First-principles data

N3H (Cc) was studied in r2SCAN+rVV10, where its bulk modulus equals 13 GPa. Within DFT (r2SCAN), Pt$_3$Cd$_2$In$_2$ intermetallic (#166) is found to have a bulk modulus of 129 GPa.